Calculated properties

Compound & Symmetry & Case & Functional & Remark & Result & experimental value \\
\hline
YZr2Ni2 & I4/mmm & on the lattice of YTa2Ni2 & N12 & - & density of states within about 0.2 eV of the Fermi energy 1.361 states/eV per atom & - \\
HgLiCsF6 & P312, no. 149 & - & PBEsol+D3(BJ) & - & density of states within about 0.2 eV of the Fermi energy 1.088 states/eV per atom & - \\
Ti3Ru2CoAl3 & P-62m & - & r²SCAN & - & density of states within about 0.2 eV of the Fermi energy 0.642 states/eV per atom & - \\
Sr3Ga2SnSi & Imm2 & - & HSE06 & - & density of states within about 0.2 eV of the Fermi energy 0.249 states/eV per atom; G_H 31.61 GPa; isotropic Young's modulus in the Voigt–Reuss–Hill (VRH) scheme 75.85 GPa; ν_H 0.200; longitudinal acoustic velocity (polycrystalline average) 4.340 km/s; polycrystalline shear wave velocity 2.658 km/s & - \\
PtCuB2 & I-4m2, no. 119 & at a pressure of 4.5 GPa & HSE06 & - & density of states within about 0.2 eV of the Fermi energy 0.211 states/eV per atom; ⟨v_F⟩ 9.452 10⁵ m/s & - \\
Cr3V & Fm-3m, no. 225 & - & vdW-DF2 & - & density of states within about 0.2 eV of the Fermi energy 0.635 states/eV per atom; ⟨v_F⟩ 4.765 10⁵ m/s & - \\
SnLaZn & I4/mmm, no. 139 & - & r²SCAN & doubtful: the average over energy may be far from the value at the Fermi level itself, and can even change the other way & density of states within about 0.2 eV of the Fermi energy 0.419 states/eV per atom & - \\
WP2 & C2/m & +3% uniaxial strain along [100] & LDA & - & density of states within about 0.2 eV of the Fermi energy 0.323 states/eV per atom & - \\
Sr2AuSb & P4/mmm & - & TPSS & - & density of states within about 0.2 eV of the Fermi energy 0.308 states/eV per atom; ⟨v_F⟩ 6.366 10⁵ m/s; energy difference ΔE with respect to the Fm-3m phase 80.32 meV per atom & - \\
NiCoIn2Sb2 & R3m, no. 160 & (10-10) biaxial strain, ε_∥ = +1%, ε_⊥ = 0 & HSE06 & - & density of states within about 0.2 eV of the Fermi energy 0.232 states/eV per atom; E_strained − E_unstrained 2.731 meV per atom; mean in-plane stress (negative in compression) 2.146 GPa & - \\
hafnium indium carbide & R3m, no. 160 & - & TM & - & density of states within about 0.2 eV of the Fermi energy 0.247 states/eV per atom; ⟨v_F⟩ 6.160 10⁵ m/s; energy difference ΔE with respect to the P63/mmc phase 25.77 meV per atom & - \\
TaPt & P4/nmm & +3% biaxial strain in the (100) plane & WC & - & density of states within about 0.2 eV of the Fermi energy 0.484 states/eV per atom; ⟨v_F⟩ 5.497 10⁵ m/s & - \\
NiRu2 & P-3m1, no. 164 & (0001)-plane biaxial strain: +2.4% & HSE06 & - & density of states within about 0.2 eV of the Fermi energy 0.974 states/eV per atom; ⟨v_F⟩ 4.896 10⁵ m/s & - \\
beta-magnesium silver antimonide & - & (100)-plane biaxial strain: +2.25% & optB88-vdW & - & density of states within about 0.2 eV of the Fermi energy 0.161 states/eV per atom; E_strained − E_unstrained 5.907 meV per atom; mean in-plane stress (negative in compression) 1.933 GPa & - \\
V2TiN & P4/nmm, no. 129 & - & WC & - & density of states within about 0.2 eV of the Fermi energy 0.774 states/eV per atom & - \\
Y3AsTe2 & P-3m1, no. 164 & (0001) biaxial strain, ε_∥ = +1.5%, ε_⊥ = 0 & LDA (VWN) & - & density of states within about 0.2 eV of the Fermi energy 0.498 states/eV per atom & - \\
NiMoHf2 & P4/mmm, no. 123 & - & PBEsol & - & density of states within about 0.2 eV of the Fermi energy 0.862 states/eV per atom; ⟨v_F⟩ 3.551 10⁵ m/s; G_H 61.60 GPa; isotropic Young's modulus in the Voigt–Reuss–Hill (VRH) scheme 164.4 GPa; elastic tensor component C11 257.6 GPa; elastic tensor component C12 138.3 GPa & - \\
V2CP MAX phase & - & - & HISS+SOC & - & density of states within about 0.2 eV of the Fermi energy 0.267 states/eV per atom & - \\
Z phase (CrTaN) & - & - & LDA & - & density of states within about 0.2 eV of the Fermi energy 0.354 states/eV per atom & - \\
CrB-type calcium monosilicide & - & uniaxial [100] strain of -1% & HSE06 & - & density of states within about 0.2 eV of the Fermi energy 0.333 states/eV per atom; ⟨v_F⟩ 4.387 10⁵ m/s; E_strained − E_unstrained 0.700 meV per atom; uniaxial stress (+ tensile, − compressive) -0.935 GPa & - \\
Bi2CeAg3 & P-3m1, no. 164 & - & HISS & - & density of states within about 0.2 eV of the Fermi energy 0.014 states/eV per atom; max. atomic spin moment m_s 1.009 μB & - \\
ScPd2Au & P4/mmm & - & LDA & - & density of states within about 0.2 eV of the Fermi energy 0.191 states/eV per atom; ⟨v_F⟩ 3.768 10⁵ m/s & - \\
manganese aluminum & P4/mmm, no. 123 & - & PBEsol & - & density of states within about 0.2 eV of the Fermi energy 0.996 states/eV per atom; ⟨v_F⟩ 2.691 10⁵ m/s; electron spin polarization in an energy window around E_F -81.92 %; max. atomic spin moment m_s 1.821 μB & MnAl (τ, P4/mmm): ordered moment 1.94 μB (for Mn) \\
Ti4CN2 & I-4m2, no. 119 & - & PBEsol & - & density of states within about 0.2 eV of the Fermi energy 0.658 states/eV per atom; G_H 127.2 GPa; isotropic Young's modulus in the Voigt–Reuss–Hill (VRH) scheme 324.5 GPa; elastic tensor component C11 422.4 GPa; elastic tensor component C12 190.8 GPa; elastic tensor component C13 116.2 GPa & - \\
TiIrRhPt & Pmmm & -1.5% uniaxial strain along [100] & WC+SOC & - & density of states within about 0.2 eV of the Fermi energy 0.505 states/eV per atom; ⟨v_F⟩ 5.098 10⁵ m/s & - \\
Pt2B & P6_3/mmc, no. 194 & (0001) biaxial strain, ε_∥ = +2.25%, ε_⊥ = 0 & OFR2 & - & density of states within about 0.2 eV of the Fermi energy 0.562 states/eV per atom; E_strained − E_unstrained 17.75 meV per atom; mean in-plane stress (negative in compression) 9.765 GPa & - \\
CuNiLaSi & P-6m2, no. 187 & fixed SrNiCuSi cell & HSE06 & - & density of states within about 0.2 eV of the Fermi energy 0.531 states/eV per atom & - \\
TaNbVN3 & Amm2 & - & HSE06 & - & density of states within about 0.2 eV of the Fermi energy 0.044 states/eV per atom & - \\
InCa3N & Pm-3m, no. 221 & - & r²SCAN+D3(BJ) & - & density of states within about 0.2 eV of the Fermi energy 0.602 states/eV per atom & - \\
ZnLi2Au & F-43m, no. 216 & - & HSE06 & - & density of states within about 0.2 eV of the Fermi energy 0.291 states/eV per atom; ⟨v_F⟩ 10.60 10⁵ m/s & - \\
Cu4S3O & I-42m, no. 121 & at a pressure of 7.5 GPa & HSE06 & - & density of states within about 0.2 eV of the Fermi energy 0.318 states/eV per atom & - \\
zirconium monoarsenide & P6_3mc, no. 186 & - & WC & - & density of states within about 0.2 eV of the Fermi energy 1.728 states/eV per atom; ⟨v_F⟩ 1.660 10⁵ m/s & - \\